HSE06 hybrid DFT run on RhFeBaP2 in I-4m2, tetragonal, +0.5% axial strain in the [001] direction finished: mean atomic volume = 18.6 Å^3/atom
PBEsol+D3 run on SrNa2SiO4 in I-42m, tetragonal finished: hole conductivity effective mass (directional harmonic mean) = 3.572 m_0
PET-OMat-S (machine-learned potential) run on Al4InN5 in Imm2, orthorhombic finished: lowest optical-branch frequency at the BZ center (negative for an imaginary mode) = 126.7 1/cm, mean κ_lat (T = 300 K) = 64.93 W m⁻¹ K⁻¹, average κL at 300 K (isotopically pure) = 65.17 W m⁻¹ K⁻¹
optB88-vdW run on AuK2Br4 in P4/mmm, tetragonal finished: GH = 8.10 GPa, Hill-averaged Young's modulus = 20.63 GPa, C11 = 32.37 GPa, C12 = 11.16 GPa, C13 = 6.93 GPa, C33 = 23.92 GPa
mBEEF run on Ga3NPSb in P3m1, trigonal, pressurized to 4 GPa finished: density of states within about 0.2 eV of the Fermi energy = 0.152 states/eV per atom
r2SCAN meta-GGA run on CaAl2S4 (calcium thioaluminate) in P-42m, tetragonal finished: mean atomic volume = 24.9 Å^3/atom
DFT (PBEsol) run on Sn3TiO8 in C222, orthorhombic finished: mean atomic volume = 13.2 Å^3/atom
r2SCAN meta-GGA run on SnAl2ZnN4 in I-4, tetragonal finished: conduction-band effective mass = 0.23 m_0